First-principles data

Sr3As4 (space group Fdd2), (010) surface, 8.9 Å film
functional: PBEsol
calculated lowest direct band-gap energy E_dir: 0.733 eV

In3AsSb2 (space group I-4m2), (100) facet, 4.5 Å thick layer
functional: LAK
calculated lowest direct band-gap energy E_dir: 1.169 eV